CdPTe3 [R-3] was studied in rev-vdW-DF2, where its hole mass (harmonic mean over directions) equals 0.358 m_e.

Y3InAlN5 [Imm2] was studied in DFT-r2SCAN, where its hole mass (harmonic mean over directions) equals 0.524 m_e.

Within revPBE, YGaO3 [R-3c] is found to have a hole mass (harmonic mean over directions) of 1.074 m_e.

ordered Cs0.5K0.5F [P4/mmm] was studied in DFT-PBEsol (remark: doubtful), where its hole mass (harmonic mean over directions) equals 1.506 m_e.

Within r²SCAN+D3(BJ), Ge2SeS3 [C2] (remark: doubtful) is found to have a hole mass (harmonic mean over directions) of 0.588 m_e.

A sheet of InTe [R3m] (1 layer) was studied in vdW-DF-cx, where its hole mass (harmonic mean over directions) equals 2.841 m_e.

Within DFT-r2SCAN, InGaO3 [R3c] is found to have a hole mass (harmonic mean over directions) of 1.529 m_e.

Within TPSS, ordered In0.5Al0.5P [P3m1] is found to have a hole mass (harmonic mean over directions) of 0.318 m_e.

Within DFT-PBE, Mg4ZnCdO6 [C2/m] (remark: doubtful) is found to have a hole mass (harmonic mean over directions) of 1.430 m_e.

Within DFT (LDA), Hf3SSe5 [R3] is found to have a hole mass (harmonic mean over directions) of 0.251 m_e.

A sheet of Sn4Se5S3 [Cm] (1 layer) was studied in PBE+D3(BJ), where its hole mass (harmonic mean over directions) equals 0.401 m_e.

ordered CdTe0.75S0.25 [P-43m] was studied in DFT-PBEsol, where its hole mass (harmonic mean over directions) equals 0.142 m_e.

Within revPBE, Al3PAs2 [I-4m2] is found to have a hole mass (harmonic mean over directions) of 0.282 m_e.

Within DFT-PBE, LiSrAl2InP4 [P-42m] is found to have a hole mass (harmonic mean over directions) of 1.466 m_e.

ordered In0.25Ga0.75P [Cm] was studied in DFT-PBEsol, where its hole mass (harmonic mean over directions) equals 0.200 m_e.

Within MS2, HfZr2O6 [C2] (remark: doubtful) is found to have a hole mass (harmonic mean over directions) of 2.201 m_e.